First-principles data

compound, space group, case, experiment, functional, remark, result
Mg2La2Ag2Si3Ge, C2, -, -, vdW-DF-cx, -, DOS within ~0.2 eV of EF 0.455 states/eV per atom
cubic MoKCs2F6, "Fm-3m, no. 225", -, -, Hartree-Fock, -, lowest q = 0 optical phonon frequency ν_opt (minus sign if imaginary) 40.04 cm^-1
Sc3HfAl8, P3m1, -, -, r²SCAN, -, electron-phonon resistivity at 300 K 23.8 μΩ cm
orthorhombic ZnHg2PbS4, "Pmm2, no. 25", -, -, r²SCAN, -, density 6.415 g/cm3; average nearest-neighbor distance 2.480 Å; lattice parameter a 4.117 Å; b-axis lattice constant 9.063 Å; cell parameter along the c axis 5.564 Å; average nearest-neighbor distance around S (CN = 4) 2.589 Å
trigonal In6P3AsSb2, "P3m1, no. 156", uniaxially strained by -0.5% along [1-100], -, HISS, doubtful: the result may have an error that comes from the set-up or the analysis, "energy relative to the unstrained structure 0.258 meV per atom; σ (uniaxial, tension positive) -0.563 GPa"
CdZnSi2P4, I-4, -, -, HSE, -, heat of formation -0.32 eV per atom
CuAu2Ag6Sn3, C2/m, -, -, GGA-PBEsol, doubtful: the cell and its end members may not have kept one structure, enthalpy of mixing ΔH_mix from the P4/mmm end members AuAg2Sn and CuAg2Sn 4.602 meV per atom
tetragonal Zn4NiRh2, "I4/mmm, no. 139", -, -, HISS, -, DOS within ~0.2 eV of EF 0.123 states/eV per atom
ZnPbF6, R-3, +3% uniaxial strain along [1-100], -, SOGGA, -, lowest q = 0 optical phonon frequency ν_opt (minus sign if imaginary) 108.3 cm^-1
cubic CuNi7, "Fm-3m, no. 225", with the lattice vectors of Pd7Cu, -, GGA-PBEsol, -, spin polarisation in the vicinity of the Fermi level -82.03 %; largest on-site spin moment 0.765 μB
orthorhombic Cu3Ba2S5, "Cmmm, no. 65", -, -, MACE-MPA-0 (machine-learned potential), without LO-TO splitting, highest phonon wavenumber at q = 0 (without LO–TO splitting) 338 cm^-1
NbAsS, Immm, +1.5% uniaxial strain along [001], -, GGA-PBEsol, -, distance from S to its farthest first-shell neighbor 2.641 Å; ⟨ε⊥⟩ -0.498 %
trigonal Pt4S3Se3Te2, "P3m1, no. 156", with the lattice vectors of Hf4S3Se3Te2, -, r²SCAN+rVV10, without LO-TO splitting, highest phonon wavenumber at q = 0 (without LO–TO splitting) 308 cm^-1
tetragonal Be2SrP2, "I4/mmm, no. 139", -, -, HSE, -, lattice parameter a 3.663 Å; cell parameter along the c axis 12.45 Å; density 3.332 g/cm3; average nearest-neighbor distance 2.416 Å
orthorhombic GaAg3Ba2, "Pmm2, no. 25", -, -, r²SCAN, -, heat of formation -0.32 eV per atom
rhombohedral CGa4Cl6O, "R3m, no. 160", -, -, r²SCAN+D3(BJ), -, density 2.850 g/cm3; average nearest-neighbor distance 1.986 Å; lattice parameter a 12.21 Å; cell parameter along the c axis 7.030 Å; d_avg (Ga site to first-shell neighbours) 2.239 Å
RbLaS2, R-3m, -, "a = 4.292, c = 22.89 Å (α-NaFeO2 type, X-ray diffraction)", GGA-PBEsol, -, density 4.023 g/cm3; average nearest-neighbor distance 3.003 Å; lattice parameter a 4.269 Å; cell parameter along the c axis 22.64 Å; ⟨d⟩ from the La site to its 6 NNs 2.887 Å
rhombohedral Ge3C, "R3m, no. 160", uniaxially strained by -1.5% along [11-20], -, optB88-vdW, -, DOS within ~0.2 eV of EF 0.140 states/eV per atom
tetragonal VNbF6, "I4/mmm, no. 139", "+1% strain along the [110] axis, no transverse cell relaxation", -, LDA, -, net magnetization 0.00 μB per atom
tetragonal Rh2LaB2C, "I4/mmm, no. 139", -, -, r²SCAN+rVV10, -, DOS within ~0.2 eV of EF 0.337 states/eV per atom
trigonal ZrIn2F6, "P-3m1, no. 164", -, -, r²SCAN+rVV10, -, lowest q = 0 optical phonon frequency ν_opt (minus sign if imaginary) 43.11 cm^-1
wurtzite BeSe, -, "(11-20) biaxial strain, ε = +3%", -, PET-OMat-S (machine-learned potential), -, energy relative to the unstrained structure 16.53 meV per atom; average of the two in-plane principal stresses (tension taken as positive) 4.823 GPa
tetragonal CdZnFe2Ti8, "I4/mmm, no. 139", "+1.5% strain along the [001] axis, no transverse cell relaxation", -, GGA-PBEsol, -, lowest q = 0 optical phonon frequency ν_opt (minus sign if imaginary) 101.7 cm^-1
rhombohedral Mg2NBr, "R-3m, no. 166", -, -, GGA-PBEsol, -, second-order elastic constant C33 149.6 GPa; second-order elastic constant C44 28.60 GPa; ν_VRH 0.240; aggregate compressional wave velocity VP 6.196 km/s; aggregate shear-wave velocity VS 3.626 km/s; θD from elastic constants 484.3 K
Ta3ZrW2C3, P3m1, -, -, r²SCAN, -, calculated energy band gap 0.00 eV
orthorhombic ZnNiY2Si2, "Pmm2, no. 25", -, -, PET-OMat-S (machine-learned potential), -, lowest q = 0 optical phonon frequency ν_opt (minus sign if imaginary) 112.2 cm^-1
orthorhombic Mo3ZrC2N2, "Pmmm, no. 47", -, -, r²SCAN, -, cell volume per atom 10.7 Å^3/atom
orthorhombic AlGa3BAs5, "Imm2, no. 44", -, -, vdW-DF-cx, -, cell volume per atom 21.5 Å^3/atom
monoclinic VHfI6, "C2/m, no. 12", "+1.5% (0001) biaxial strain, out-of-plane dimension fixed", -, LDA, -, largest on-site spin moment 2.690 μB
BaAg2SiSe3S, Cm, -, -, HSE, -, density 5.248 g/cm3; average nearest-neighbor distance 2.457 Å; lattice parameter a 8.373 Å; b-axis lattice constant 9.963 Å; cell parameter along the c axis 6.424 Å; cell angle beta (conventional cell) 129.9 degrees
B20 RuGe, P213, -2% uniaxial strain along [001], -, GGA-PBEsol, -, "energy relative to the unstrained structure 2.983 meV per atom; σ (uniaxial, tension positive) -3.473 GPa"
orthorhombic GaScTe3, "Cmc2_1, no. 36", -, -, HSE06+D3(BJ), -, heat of formation -0.91 eV per atom